Calculated properties

When Ti$_2$Ta$_3$W$_2$ (#12) is calculated with DFT-r2SCAN, the unscreened plasma energy of free electrons is 4.89 eV, the least unscreened plasma energy over polarisations is 3.83 eV, the lowest plasmon is 14.87 eV, the plasmonic quality −ε1/ε2 at 633 nm is 0.13, the sunlight absorbed by an opaque piece is 37 % and the daylight through a 10 nm film is 25 %.
We ran DFT-r2SCAN on Sr2Rh4Sn3As (P-4m2) and found that its unscreened plasma energy of free electrons is 3.56 eV, its least unscreened plasma energy over polarisations is 2.19 eV, its lowest plasmon is 11.86 eV, its plasmonic quality −ε1/ε2 at 633 nm is 0.47, its sunlight absorbed by an opaque piece is 40 % and its daylight through a 10 nm film is 39 %.
When Ca$_2$CuSi$_2$ (#12) is calculated with DFT-r2SCAN, the unscreened plasma energy of free electrons is 3.23 eV, the least unscreened plasma energy over polarisations is 2.27 eV, the lowest plasmon is 14.07 eV, the sunlight absorbed by an opaque piece is 56 %, the daylight through a 10 nm film is 29 % and the width of hyperbolic range is 0.12 eV.
We ran DFT-r2SCAN on YPtGe2 (Cmcm) and found that its unscreened plasma energy of free electrons is 4.43 eV, its least unscreened plasma energy over polarisations is 3.11 eV, its lowest plasmon is 16.58 eV, its sunlight absorbed by an opaque piece is 42 %, its daylight through a 10 nm film is 28 % and its width of hyperbolic range is 0.00 eV.
When Ca$_2$Mg$_2$Zn (#36) is calculated with DFT-r2SCAN, the unscreened plasma energy of free electrons is 3.48 eV, the least unscreened plasma energy over polarisations is 2.23 eV, the lowest plasmon is 10.38 eV, the plasmonic quality −ε1/ε2 at 633 nm is 1.4, the sunlight absorbed by an opaque piece is 26 % and the daylight through a 10 nm film is 37 %.
When ZrTi2Fe (P4/mmm) is calculated with DFT-r2SCAN, the unscreened plasma energy of free electrons is 4.35 eV, the least unscreened plasma energy over polarisations is 3.51 eV, the lowest plasmon is 9.60 eV, the plasmonic quality −ε1/ε2 at 633 nm is 0.04, the sunlight absorbed by an opaque piece is 39 % and the daylight through a 10 nm film is 20 %.
We ran DFT-r2SCAN on Mg3Pd3Au2 (Pmmm) and found that its unscreened plasma energy of free electrons is 5.56 eV, its least unscreened plasma energy over polarisations is 4.98 eV, its plasmonic quality −ε1/ε2 at 633 nm is 0.73, its sunlight absorbed by an opaque piece is 32 %, its daylight through a 10 nm film is 29 % and its width of hyperbolic range is 0.00 eV.
When Nb$_4$Ru$_5$Ir (#2) is calculated with DFT-r2SCAN, the unscreened plasma energy of free electrons is 4.09 eV, the least unscreened plasma energy over polarisations is 3.52 eV, the sunlight absorbed by an opaque piece is 37 %, the daylight through a 10 nm film is 10 %, the width of hyperbolic range is 0.00 eV and the mean interband ε2 from 800 to 2500 nm is 48.
We ran DFT-r2SCAN on Zn$_2$InSn$_2$ (#127) and found that its unscreened plasma energy of free electrons is 7.53 eV, its least unscreened plasma energy over polarisations is 7.33 eV, its lowest plasmon is 12.64 eV, its plasmonic quality −ε1/ε2 at 633 nm is 2.0, its sunlight absorbed by an opaque piece is 11 % and its daylight through a 10 nm film is 11 %.
When ScZr$_2$Zn (#8) is calculated with DFT-r2SCAN, the unscreened plasma energy of free electrons is 2.61 eV, the least unscreened plasma energy over polarisations is 2.21 eV, the lowest plasmon is 14.89 eV, the plasmonic quality −ε1/ε2 at 633 nm is 0.04, the sunlight absorbed by an opaque piece is 40 % and the daylight through a 10 nm film is 21 %.
We ran DFT-r2SCAN on Pd$_4$PtAu$_4$ (#139) and found that its unscreened plasma energy of free electrons is 5.93 eV, its least unscreened plasma energy over polarisations is 5.78 eV, its plasmonic quality −ε1/ε2 at 633 nm is 0.65, its sunlight absorbed by an opaque piece is 31 %, its daylight through a 10 nm film is 28 % and its width of hyperbolic range is 0.00 eV.
When La$_2$SbO$_2$ (#139) is calculated with DFT-r2SCAN, the unscreened plasma energy of free electrons is 4.06 eV, the least unscreened plasma energy over polarisations is 0.19 eV, the lowest plasmon is 2.01 eV, the width of clear window above plasmon is 0.75 eV, the sunlight absorbed by an opaque piece is 54 % and the daylight through a 10 nm film is 95 %.
We ran DFT-r2SCAN on Y$_2$PdAu (#38) and found that its unscreened plasma energy of free electrons is 4.07 eV, its least unscreened plasma energy over polarisations is 3.30 eV, its lowest plasmon is 11.95 eV, its plasmonic quality −ε1/ε2 at 633 nm is 0.40, its sunlight absorbed by an opaque piece is 39 % and its daylight through a 10 nm film is 36 %.
When TiNiCuGa (#216) is calculated with DFT-r2SCAN, the unscreened plasma energy of free electrons is 3.23 eV, the lowest plasmon is 15.50 eV, the interband onset is 0.41 eV, the sunlight absorbed by an opaque piece is 49 %, the daylight through a 10 nm film is 29 % and the mean interband ε2 from 800 to 2500 nm is 32.
When V2Co2Pt (P4/mbm) is calculated with DFT-r2SCAN, the unscreened plasma energy of free electrons is 2.37 eV, the least unscreened plasma energy over polarisations is 1.98 eV, the lowest plasmon is 11.59 eV, the sunlight absorbed by an opaque piece is 37 %, the daylight through a 10 nm film is 8 % and the width of hyperbolic range is 0.00 eV.
When Ta$_5$W$_5$Mo$_2$ (#12) is calculated with DFT-r2SCAN, the unscreened plasma energy of free electrons is 6.00 eV, the least unscreened plasma energy over polarisations is 5.75 eV, the plasmonic quality −ε1/ε2 at 633 nm is 0.08, the sunlight absorbed by an opaque piece is 36 %, the daylight through a 10 nm film is 21 % and the width of hyperbolic range is 0.00 eV.
When Mg2SbN (R-3m) is calculated with DFT-r2SCAN, the unscreened plasma energy of free electrons is 6.39 eV, the least unscreened plasma energy over polarisations is 0.30 eV, the lowest plasmon is 16.42 eV, the interband onset is 0.62 eV, the plasmonic quality −ε1/ε2 at 633 nm is 0.03 and the sunlight absorbed by an opaque piece is 42 %.
We ran DFT-r2SCAN on PtZnSb (#216) and found that its unscreened plasma energy of free electrons is 6.67 eV, its lowest plasmon is 14.83 eV, its plasmonic quality −ε1/ε2 at 633 nm is 0.20, its sunlight absorbed by an opaque piece is 39 %, its daylight through a 10 nm film is 39 % and its mean interband ε2 from 800 to 2500 nm is 13.
When ZnInBi (F-43m) is calculated with r²SCAN+rVV10, the unscreened plasma energy of free electrons is 2.77 eV, the lowest plasmon is 11.70 eV, the plasmonic quality −ε1/ε2 at 633 nm is 0.64, the sunlight absorbed by an opaque piece is 21 %, the daylight through a 10 nm film is 19 % and the mean interband ε2 from 800 to 2500 nm is 117.
When La$_2$AgAuZn$_4$ (#38) is calculated with DFT-r2SCAN, the unscreened plasma energy of free electrons is 3.80 eV, the least unscreened plasma energy over polarisations is 3.42 eV, the lowest plasmon is 12.24 eV, the plasmonic quality −ε1/ε2 at 633 nm is 0.20, the sunlight absorbed by an opaque piece is 37 % and the daylight through a 10 nm film is 24 %.
When Ca12Pd6Bi (Im-3) is calculated with DFT-r2SCAN, the unscreened plasma energy of free electrons is 2.03 eV, the lowest plasmon is 10.05 eV, the plasmonic quality −ε1/ε2 at 633 nm is 0.05, the sunlight absorbed by an opaque piece is 45 %, the daylight through a 10 nm film is 37 % and the mean interband ε2 from 800 to 2500 nm is 32.
We ran DFT-r2SCAN on Pd$_2$AgAu (#139) and found that its unscreened plasma energy of free electrons is 5.76 eV, its least unscreened plasma energy over polarisations is 5.65 eV, its lowest plasmon is 22.12 eV, its plasmonic quality −ε1/ε2 at 633 nm is 0.40, its sunlight absorbed by an opaque piece is 35 % and its daylight through a 10 nm film is 30 %.
When Zr$_6$MoAg (#139) is calculated with DFT-r2SCAN, the unscreened plasma energy of free electrons is 3.77 eV, the least unscreened plasma energy over polarisations is 3.38 eV, the lowest plasmon is 15.58 eV, the plasmonic quality −ε1/ε2 at 633 nm is 0.13, the sunlight absorbed by an opaque piece is 36 % and the daylight through a 10 nm film is 19 %.
When WFeNiIr (I-4m2) is calculated with DFT-r2SCAN, the unscreened plasma energy of free electrons is 4.45 eV, the least unscreened plasma energy over polarisations is 4.02 eV, the lowest plasmon is 15.59 eV, the sunlight absorbed by an opaque piece is 39 %, the daylight through a 10 nm film is 13 % and the width of hyperbolic range is 0.00 eV.